r2SCAN+rVV10 gives the reaction O-H* + Nb(OEt)5 → O-Nb(OEt)4* + EtOH (first ligand exchange) on hydroxylated α-cristobalite SiO2(101) (single silanols, 4.9 OH/nm²) (simulation cell of area 1.63 nm²) a length of the new niobium–oxygen bond in the reaction product of 1.95 Å.